* the reaction HCOOH* → CHOH* + O* on Rh(111) precovered with 1.9 (EtCp) per nm², 1.57 nm² cell: RPBE//rev-vdW-DF2 (remark: the reactant is unbound in this method, so this means little) activation barrier from the adsorbed reactant 0.73 eV
* bare MgO(100), C atom (in a molecule with no bond to the surface; bonded to H, 2 C and Hf; one of 5 alike) of intact adsorbed HfCp(NMe2)3, coverage 0.71 per nm²: r2SCAN+rVV10 bond length C-H 1.08 Å, shortest bond length C-C 1.41 Å, longest bond length C-C 1.42 Å, bond length C-Hf 2.53 Å, height above the adsorbate-free surface's top heavy atom 5.8 Å
* Ga vacancy near the pseudomorphic Al$_{0.25}$Ga$_{0.75}$N/GaN(0001) interface, 1.6 Å into the GaN from interface 2, the N face, (000-1), of GaN against Al0.25Ga0.75N, at a site bonded to 4 N: TASK (remark: one site in one model; a metastable level in HSE06; a broken-symmetry spin state; the same calculation in HSE06 missed its lab check) transition level above valence band of GaN (+1/0) 0.04 eV
* clean AlN(10$\bar{1}$0), ordered monolayer of the thiol C6H6S (R-SH → RS* + H*, R = phenyl, H* on a surface anion): BEEF-vdW on rev-vdW-DF2 geometries (remark: not checked against measurements; a small difference, which magnifies errors) reaction energy per added molecule (on going from 2.59 to 3.24 per nm², negative if favourable) -3.2 eV, reaction energy per added molecule (on going from 3.24 to 4.32 per nm², negative if favourable) -2.3 eV
* monoclinic ZrO2 in P21/c, Mg on Zr's site next to Si on Zr's site, charge -1, spin 1/2, about C1 symmetry, nucleus: Zr with 7 O at 2.09 to 2.19 Å, 2.09 Å from the atom with the most spin: r2SCAN on HSE06 geometries (remark: this charge is never the stable one) quadrupole coupling eQVzz/h of ⁹¹Zr -32.8 MHz, net spin on the atom (in its Voronoi cell) -0.020 electrons
* aminated m-HfO$_2$(001) (bridging NH$_2$: 3.8 nm⁻², bridging OH: 3.8 nm⁻²), band of the bend of NH bonded to two Hf and Si (the higher in wavenumber of 2 such; one mode per cell) at the reacting site after the step N-H* + SiMe3(NMe2) → N-SiMe3* + HNMe2, 1.1 nm² cell: r2SCAN+rVV10 (remark: such values missed their lab check in r2SCAN+rVV10; the product may have lower forms) harmonic wavenumber 1133 cm-1
* polar orthorhombic (Pca21) HfO$_2$ with Sn on 6.25% of the cation sites, clamped to the polar phase's (001) plane at -2% biaxial strain, in its own lowest orientation, one quasi-random Hf30Sn2O64 cell: r2SCAN+rVV10 (remark: not checked against measurements) energy relative to the polar Pca21 film -22.7 meV per formula unit
* SiO2 on Ge(001), Ge atom (bonded to 1 P at 2.40 Å and 3 Ge at 2.45 to 2.48 Å; bonded to the added P; 2.0 Å into the Ge from the interface) at a Ge dangling bond (backed by two Ge and one O) with P in place of the Ge (charge 0; 0.6 Å into the Ge from the interface) in a stack: r2SCAN ΔSCF on HSE06 geometries (remark: atoms' shifts narrowly missed their lab check; one small model of the interface) core-level Ge 2p binding-energy shift (relative to the mean line inside the Ge without the defect) -0.02 eV
* antiferrodistortive STO, Cd substituting for Ti (Cd$_{Ti}$), charge -1, spin 1/2, about C1 symmetry, nucleus: Sr with 11 O at 2.45 to 2.96 Å, 2.81 Å from the atom with the most spin: DD-PBE0 on HSE06 geometries (remark: this charge is never the stable one; some of the distortion may be the host's own) quadrupole coupling eQVzz/h of ⁸⁷Sr -32.5 MHz, net spin on the atom (in its Voronoi cell) -0.004 electrons
* cubic indium(III) phosphide in F$\bar{4}$3m, no. 216, C_In substitutional defect at a 90° Shockley partial with In core, Burgers vector 1/6⟨112⟩, line along ⟨110⟩, glide plane (111), core structure: glide set, with the double-period reconstruction, one defect per 16.7 Å of line: HSE06 on r2SCAN geometries (remark: the same calculation in r2SCAN missed its lab check in Si; the core shifts or is rebuilt, so it depends on the defects' spacing; includes the potential of a charged line, which depends on the cell) binding energy to the dislocation (positive if they attract, Fermi level 0.82 eV above the valence band) 1.58 eV, binding energy to the dislocation (positive if they attract, Fermi level 1.35 eV above the valence band) 1.48 eV
* 4H-silicon carbide, B–As complex (B$_{C}$–As$_{Si}$), on the quasi-cubic site of C and the quasi-cubic site of Si, net spin 1 μB at charge +1 and 0 μB at charge 0: HISS (remark: such values missed their lab check) vertical emission energy if radiative (electron capture at charge +1) 2.94 eV, vertical photoionization energy (hole release from charge +1) 0.74 eV
* C interstitial near the nitrided SiO$_2$/4H-SiC interface on the polar faces, 5.5 Å into the amorphous SiO2 from interface 1, the Si face, (0001), of 4H-SiC against nitrided SiO2, bonded to 1 O + 1 Si at charge +2, bonded to 1 O + 2 Si at charge -1: HSE06 hybrid DFT (remark: one site in one model; this method missed its lab check) isotropic C-13 hyperfine coupling of the atom with the most spin (charge state +1) 226.3 MHz
* second intermediate in the aqueous cleavage of the Si-H bond of SiH(CH3)2-H (a cluster model of hydrogen-rich SiC or SiCO) by F⁻, 3 further explicit waters, etchant at 1 mol/L, associative path; at this point: with the bond broken and a new group on the center: B3LYP-D4/C-PCM Si-H distance (bond to the leaving group) 4.243 Å, Si-F distance (new bond) 1.654 Å, angle between the new bond and the bond to the leaving group 74 degrees
* the aqueous oxidation of the Si-Si bond of SiF3-SiH3 (a cluster model of silicon) by peracetic acid with HF, 3 further explicit waters, etchant at 1 mol/L, its parts already together, multistep oxidation: B3LYP-D4/C-PCM (remark: this method missed its lab check) Gibbs energy rise at 25 °C (between the two points that set ωB97M-V's barrier) 30.1 kJ/mol
* loss of one H atom from adsorbed H$_2$O to the Ru(0001) surface, leaving OH* and H*, at a fluorine precoverage of 11.8 atoms per nm², 1.02 nm² cell: RPBE//rev-vdW-DF2 (remark: not checked against measurements) reaction energy (each species adsorbed separately) 1.76 eV
* cubic ordered Ga$_{0.25}$Al$_{0.75}$P in P$\bar{4}$3m, no. 215, Ba substituting for Al (Ba$_{Al}$), an ordered alloy: HSE06 hybrid DFT (remark: a charge may not be stable; a lower state may be missing; not checked against measurements) transition level above valence band (+2/+1) 0.27 eV, transition level below conduction band (+2/+1) 2.03 eV
* Ru(acac)2(CO)2 adsorbed on Al-terminated RuAl(100) precovered with 1.9 acac per nm², 1.61 nm² cell, acac: acetylacetonate: rev-vdW-DF2 (remark: an adsorbed state may be short-lived) work function change on adsorption 1.10 eV
* m-WO$_3$(001), clean before modification, with 3.7 O nm⁻² converted to 2 Br each, reaction O(surface) + 2 HBr(g) → 2 Br(surface) + H2O(g), 1.08 nm² cell: rev-vdW-DF2//r2SCAN+rVV10 (remark: not checked against measurements) mean reaction energy (from zero up to this coverage) -0.76 eV, mean reaction energy (from 2.8 per nm² up to this coverage) -1.10 eV
* ZnO(10$\bar{1}$0) (wurtzite, clean surface), surface Zn atom (bonded to 3 O, and to C of the adsorbate; 0.2 Å above the adsorbate-free surface's top heavy atom) beside the adsorbed product of the step ZnEt2 → ZnEt* + Et*, coverage 0.75 per nm²: HSE06 ΔSCF on r2SCAN+rVV10 geometries (remark: its lab check passed, but had no case like this; the product may have lower forms) core-level Zn 2p3/2 binding-energy shift (relative to the substrate's own line) -0.24 eV
* a-In–Ga–Zn–O with cation ratio In:Ga:Zn = 1:1:2, O atom (bonded to 4 Zn; 3.81 Å from the defect) at an O vacancy with one H 2.2 Å away (charge -1; as H on metal; the missing O was bonded to 2 Ga and 1 Zn; the metals nearest to the vacant site are Ga at 1.6 Å, Zn at 1.7 Å, Ga at 2.7 Å, Zn at 3.1 Å and Zn at 3.2 Å): r2SCAN meta-GGA (remark: not checked against measurements; a learned potential made the glass; metals trap two of the electrons, and in HSE06 such forms are almost never as stable as charge +1; includes a lasting rearrangement of the glass; without the cell's charged background, about 0.2 eV higher per unit of positive charge; with the core hole its sign may differ) initial-state O 1s binding-energy shift (relative to its element's mean in the defect-free film) -0.44 eV, initial-state O 1s binding-energy shift (relative to the same atom without the defect) -0.16 eV
* (101) surface of α-cristobalite SiO$_2$ with a single-silanol density of 4.9 nm⁻², C atom (in C3H7Cl3MoO; bonded to 3 H and C; one of 2 alike) of the adsorbed product of the step O-MoCl4* + iPrOH → O-MoCl3(OiPr)* + HCl (earlier: MoCl5 binds at O-H and loses Cl as HCl), coverage 0.61 per nm²: HSE06 ΔSCF on r2SCAN+rVV10 geometries (remark: not checked against measurements; the product may have lower forms) core-level C 1s binding-energy shift (relative to C bonded to 3 H and C in gaseous iPrOH, a mean over 2 such atoms) -0.20 eV
* third transition state in the aqueous cleavage of the Ga-O bond of Ga(OH)2(H2O)-OGa(OH)2(H2O) (a cluster model of Ga2O3) by two HF, 3 further explicit waters, etchant at 1 mol/L, its parts already together, a path on which the metal first binds the new group; at this point: Ga-O breaks: ωB97M-V/SMD//B3LYP-D4 Ga-O Wiberg bond order (bond to the leaving group) 0.06
* CoSi in P213, randomly placed interstitial N atoms, 6.2 per 100 lattice sites, begun with parallel moments, atoms at rest, averaged over directions, two spin channels in parallel: r2SCAN + Kubo-Greenwood on PBEsol geometries (remark: not checked against measurements; spin mixing could raise it; unreliable and perhaps mostly an artifact, as the method gives even the perfect crystal a sizable resistivity; the host has few or slow carriers, so it may be off severalfold; some moments ended antiparallel, which may not be the lowest order; this functional tends to overestimate metals' moments) residual resistivity 461 μΩ cm, residual resistivity per defect concentration 74 μΩ cm per % of sites
* cubic copper in Fm$\bar{3}$m, no. 225, decohesion at a (111) layer of aluminum atoms substituting for copper, 6.03 Al per nm² or 1 per 3 primitive cells of the plane, neutral cell, cut between atomic planes 2.06 Å apart: r2SCAN meta-GGA (remark: not checked against measurements) relaxed work of separation (both faces together) 2.89 J/m²